Computed values

1. C6H8N10O10 in P-1, triclinic, 6 GPa: HISS calculated lowest direct band-gap energy E_dir 3.614 eV